DFT results

Q: What does GGA-PBEsol give for Al4Sb3P (space group P-43m) (P-43m site ordering)?
A: The lattice parameter a is 5.989 Å, the density is 3.898 g/cc and the mean nearest-neighbour distance is 2.518 Å.

Q: What does GGA-PBE give for RhCo2Ni (space group Pmm2) (uniaxially strained by +2.4% along [010])?
A: The lattice parameter a is 2.580 Å, the lattice constant b is 4.234 Å, the c-axis lattice parameter is 4.400 Å, the density is 9.653 g/cc, the mean nearest-neighbour distance is 2.523 Å and the smallest first-neighbour distance of cobalt is 2.497 Å.

Task: estimate the GGA-PBE result for CuAl (space group P-6m2) (uniaxially strained by -1.5% along [0001]).
Answer: lattice parameter a 2.807 Å, c-axis lattice parameter 4.007 Å, density 5.498 g/cc, mean nearest-neighbour distance 2.577 Å, smallest first-neighbour distance of aluminum 2.577 Å and longest Al–neighbour distance in the first coordination sphere 2.807 Å
In experiments on unstrained CuAl (η, C2/m), the density is 5.31 g/cm³.

Q: What does GGA-PBEsol give for Cr2GaC MAX phase (uniaxially strained by -1.5% along [1-100])?
A: The lattice parameter a is 2.808 Å, the c-axis lattice parameter is 12.45 Å, the density is 7.195 g/cc, the mean nearest-neighbour distance is 2.105 Å, the smallest first-neighbour distance of carbon is 1.936 Å and the longest C–neighbour distance in the first coordination sphere is 1.949 Å.
In experiments on unstrained Cr2GaC (MAX phase, P63/mmc), a = 2.88, c = 12.61 Å. In experiments on unstrained Cr2GaC (P63/mmc), the density is 6.81 g/cm³ (theoretical density from lattice parameters).

Task: estimate the GGA-PBE result for InAl3O6 (space group Cm) ((001)-plane biaxial strain: +0.5%).
Answer: lattice parameter a 12.47 Å, lattice constant b 3.085 Å, c-axis lattice parameter 5.848 Å, density 4.419 g/cc, mean nearest-neighbour distance 1.835 Å and smallest first-neighbour distance of oxygen 1.757 Å

Task: estimate the DFT-LDA result for a two-dimensional structure of GeTe.
Answer: lattice parameter a 3.940 Å, mean nearest-neighbour distance 2.720 Å and height difference Δz between the highest and lowest atoms 3.378 Å

Task: estimate the r²SCAN+D3(BJ) result for W2S3Se (space group P3m1).
Answer: lattice parameter a 3.200 Å, c-axis lattice parameter 12.56 Å, density 8.091 g/cc and mean nearest-neighbour distance 2.427 Å

Task: estimate the GGA-PBE result for Ruddlesden–Popper Sr3Ti2O7 (space group I4/mmm) (-2.4% uniaxial strain along [110]).
Answer: lattice parameter a 3.901 Å, c-axis lattice parameter 20.64 Å, density 4.976 g/cc, mean nearest-neighbour distance 2.119 Å, smallest first-neighbour distance of strontium 2.511 Å and longest Sr–neighbour distance in the first coordination sphere 2.805 Å
Experimentally, unstrained Sr3Ti2O7 (Ruddlesden-Popper n=2, I4/mmm) has a = 3.899, c = 20.308 Å.